Calculated properties

zinc-blende AlAs (space group F-43m), +0.75% biaxial strain in the (001) plane by HSE06 -> theoretical min. direct gap 2.769 eV; vs expt.: unstrained AlAs (zincblende, F-43m): smallest direct gap = 3.03 eV (300 K, excitonic gap, high impurity content, photoluminescence)
intermetallic Mg4PdAl (space group I422, #97) by HSE06 -> bulk modulus K 60 GPa